Simulation summary

Crystal; Symmetry; Case; Functional; Remark; Result
Nb3Ru2Al7; Fmmm; -1.5% (100) biaxial strain, out-of-plane dimension fixed; DFT-r2SCAN; -; "density of states within about 0.4 eV of the Fermi level 0.634 states/eV per atom; energy relative to the unstrained cell 9.006 meV/atom; mean in-plane stress, positive in tension -6.107 GPa"
Sr4Cd4Pb3Te3; Cm; -4.5% (001) biaxial strain, out-of-plane dimension fixed; DFT-PBE; -; "density of states within about 0.4 eV of the Fermi level 0.319 states/eV per atom; energy relative to the unstrained cell 28.42 meV/atom; mean in-plane stress, positive in tension -3.254 GPa"
FeGa4; Im-3m; -; DFT-PBE; doubtful; "density of states within about 0.4 eV of the Fermi level 0.781 states/eV per atom; highest zone-centre vibration of the computed cell 318.3 cm⁻¹"
WGeSi; Amm2; +2% uniaxial strain along [010]; AM05; doubtful; density of states within about 0.4 eV of the Fermi level 0.176 states/eV per atom
WMo2N3; C2/m; under +5.4% shear between [100] and [010]; DFT (LDA); -; density of states within about 0.4 eV of the Fermi level 0.473 states/eV per atom
Co3Pt2Si10; I4/mmm; biaxially strained by -1% in the (100) plane; DFT-PBEsol; -; "density of states within about 0.4 eV of the Fermi level 0.232 states/eV per atom; energy relative to the unstrained cell 2.668 meV/atom; mean in-plane stress, positive in tension -3.058 GPa"
Sr2Ag5Zn5; P6mm; biaxially strained by +0.5% in the (0001) plane; PW91; doubtful; density of states within about 0.4 eV of the Fermi level 0.474 states/eV per atom
Au4Ag2Pd3Sb3; P3m1; constrained to the Au4Cu2Pd3Sb3 lattice; vdW-DF; -; density of states within about 0.4 eV of the Fermi level 0.459 states/eV per atom
FeTaO2S2; P2/m; -; LAK; -; "density of states within about 0.4 eV of the Fermi level 0.271 states/eV per atom; largest spin moment on one atom 3.624 μB"
ordered Zr0.5Ti0.5GeSe4; Immm; -; DFT (LDA); -; density of states within about 0.4 eV of the Fermi level 0.473 states/eV per atom
Hf2VN3; P-3m1; -; LAK; -; density of states within about 0.4 eV of the Fermi level 0.438 states/eV per atom
RbYCr2O6; P4/mmm; spin-paired calculation; DFT (LDA); -; density of states within about 0.4 eV of the Fermi level 0.625 states/eV per atom
MgTi4O8; R-3m; -0.8% biaxial strain in the (0001) plane; GFN1-xTB (tight binding); -; density of states within about 0.4 eV of the Fermi level 0.725 states/eV per atom
Ga3N2As; P3m1; -; DFT-PBEsol; -; density of states within about 0.4 eV of the Fermi level 0.125 states/eV per atom
Sr3HfRuO7; I4mm; -; DFT-r2SCAN; -; "density of states within about 0.4 eV of the Fermi level 0.177 states/eV per atom; spin polarisation near the Fermi level -81.20 %; largest spin moment on one atom 1.599 μB"
LaYRu6Si4; Pmmm; -2% biaxial strain in the (010) plane; DFT-PBEsol; -; "density of states within about 0.4 eV of the Fermi level 0.710 states/eV per atom; energy relative to the unstrained cell 13.96 meV/atom; mean in-plane stress, positive in tension -7.158 GPa"